Computed values

| Crystal | Case | Theory | Remark | FM slab spin moment difference, coated minus uncoated [μB per molecule] |
|---|---|---|---|---|
| clean Ni(111) | ordered monolayer of the phosphonic acid C12H11O3P (R-PO(OH)2 → RPO3H* + ½ H2, R = biphenyl-4-yl), 4.81 molecules per nm², 2 per cell | BEEF-vdW on rev-vdW-DF2 geometries | not checked against measurements; uncertain by about 0.2 μB | 0.2 |
| clean Co(0001) | ordered monolayer of the phosphonic acid C18H39O3P (R-PO(OH)2 → RPO3H* + ½ H2, R = octadecyl), 3.81 molecules per nm², 1 per cell | rev-vdW-DF2 | not checked against measurements; uncertain by about 0.2 μB | 0.0 |